Calculated properties

an O vacancy near the interface of orthorhombic Hf0.5Zr0.5O2(100) on amorphous SiO2, 0.7 Å into the orthorhombic Hf0.5Zr0.5O2 from interface 1 | HSE06 (remark: one site in one model; this method missed its lab check) | thermodynamic transition level (+2/+1) with respect to the valence band maximum of orthorhombic Hf₀.₅Zr₀.₅O₂ 4.43 eV | thermodynamic transition level (+1/0) with respect to the valence band maximum of orthorhombic Hf₀.₅Zr₀.₅O₂ 4.88 eV